Task: estimate the MS0 result for a Ca atom occupying a La lattice site (next to 12 La) in AuLa5 (space group P4/mmm, No. 123) (1 in every 20 substituted).
Answer: density of states within about 0.4 eV of the Fermi level 1.258 states/eV per atom

Task: estimate the DFT (r2SCAN) result for a Ca atom occupying a Ba lattice site (site 2 of 2) in BiSc2Ba3O9 (space group P-3m1, No. 164) (1 in every 6 substituted).
Answer: density of states within about 0.4 eV of the Fermi level 0.603 states/eV per atom

Task: estimate the hybrid DFT (HSE06) result for a neutral Mo-on-Al antisite in MoNi6Al (space group P4/mmm) (32-atom cell).
Answer: density of states within about 0.4 eV of the Fermi level 0.732 states/eV per atom

Task: estimate the DFT (PBEsol) result for ordered ZrHf2Se0.5S0.5 (space group Amm2, No. 38).
Answer: density of states within about 0.4 eV of the Fermi level 0.612 states/eV per atom, shear modulus (Hill average) 61.20 GPa, Young's modulus (Hill average) 159.2 GPa, highest zone-centre vibration of the computed cell 289.1 cm⁻¹, energy of mixing from ZrHf2S and ZrHf2Se in the Cmcm structure 2.660 meV/atom and Poisson's ratio (Hill average) 0.300

Q: What does r²SCAN+SOC give for Pd5La3Si (space group C2/m, No. 12)?
A: The density of states within about 0.4 eV of the Fermi level is 0.487 states/eV per atom.

Task: estimate the DFT (PBEsol) result for a Sb atom occupying a Bi lattice site in BiGa3 (space group P4mm, No. 99) (1 in every 8 substituted).
Answer: density of states within about 0.4 eV of the Fermi level 0.449 states/eV per atom

Q: What does DFT-LDA give for a Mg atom occupying a Na lattice site in InNaGe (space group F-43m, No. 216) (1 in every 8 substituted)?
A: The density of states within about 0.4 eV of the Fermi level is 0.181 states/eV per atom.

Q: What does DFT-LDA give for a P atom occupying an O lattice site (site 1 of 3) in γ-Ti3O5 (1 in every 20 substituted)?
A: The density of states within about 0.4 eV of the Fermi level is 0.645 states/eV per atom.

Q: What does r²SCAN-L give for Ir3Sc3BGe2 (space group P31m, No. 157)?
A: The density of states within about 0.4 eV of the Fermi level is 0.305 states/eV per atom.

Task: estimate the DFT (r2SCAN) result for Pt3NiSi8 (space group Pm-3m, No. 221).
Answer: density of states within about 0.4 eV of the Fermi level 0.278 states/eV per atom

Task: estimate the DFT (PBEsol) result for an In atom occupying a Ge lattice site in Rh2CaGeP (space group I4mm, No. 107) (x_In = 20%).
Answer: density of states within about 0.4 eV of the Fermi level 0.458 states/eV per atom

Task: estimate the DFT (r2SCAN) result for a neutral Au-on-Zn antisite in RuAuZn2 (space group P4/mmm) (32-atom cell).
Answer: density of states within about 0.4 eV of the Fermi level 0.396 states/eV per atom

Q: What does hybrid DFT (HSE06) give for a Ga atom occupying an Al lattice site (site 1 of 2) in D022 Al3V (space group I4/mmm, No. 139) (1 in every 27 substituted)?
A: The density of states within about 0.4 eV of the Fermi level is 0.189 states/eV per atom.

Q: What does SCAN+rVV10 give for TiSi2 (space group P3212)?
A: The density of states within about 0.4 eV of the Fermi level is 0.386 states/eV per atom.

Q: What does hybrid DFT (HSE06) give for Mg substituting for Au in CuPd6AuSn4 (space group P-3m1) (1 in 4)?
A: The density of states within about 0.4 eV of the Fermi level is 0.253 states/eV per atom.

Task: estimate the vdW-DF3-opt1 result for an In atom occupying a Zn lattice site (next to 2 Pt and 1 Zn) in Zn3PtY2 (space group Pmm2, No. 25) (1 in every 24 substituted).
Answer: density of states within about 0.4 eV of the Fermi level 0.646 states/eV per atom